Simulation summary

* amorphous SiO2 of low density, reaction Si-O + NH3 → Si-NH2 + H-O of one molecule with one Si-O bond, at one 1.63 Å bond picked as typical, with the attacked Si bonded to 4 O, and the leaving O to 2 Si at an angle of 127° to the bond: r2SCAN+rVV10 (remark: barely checked against measurements; the glass is a bond-switching model; other bonds change too; probably about 0.2 eV too low, to judge by coupled cluster on molecules; includes the molecule's move from another atom, where it may react more easily) E_act with respect to the molecule's most favorable state next to the bond 2.46 eV